DFT results

| Crystal | Space group | Functional | Remark | Highest phonon wavenumber at q = 0 (without LO–TO splitting) [1/cm] |
|---|---|---|---|---|
| cubic Zn$_{2}$SiSe$_{4}$ | Fd$\bar{3}$m | optPBE-vdW | without LO-TO splitting | 324 |
| tetragonal Ru$_{2}$NiGa$_{2}$ | I4mm | MACE-MPA-0 (machine-learned potential) | without LO-TO splitting | 196 |